Simulation summary

compound & space group & theory & result \\
\hline
Pd6PtSi & R-3 & r²SCAN & plasma frequency 3.69 eV; rms Fermi velocity 4.03 ×10⁵ m/s; resistivity times mean free path 16.4 ×10⁻¹⁶ Ω m²; lowest plasma frequency 3.54 eV; highest plasma frequency 3.96 eV; resistivity times mean free path along best axis 15.4 ×10⁻¹⁶ Ω m² \\
KLaSiS$_{4}$ & P2$_{1}$, No. 4 & r2SCAN+rVV10 & bulk over shear modulus 1.72; longitudinal sound speed 3.76 km/s; transverse sound speed 2.15 km/s; mean sound speed 2.39 km/s; Debye temperature 242 K; minimum lattice thermal conductivity 0.52 W/(m K) \\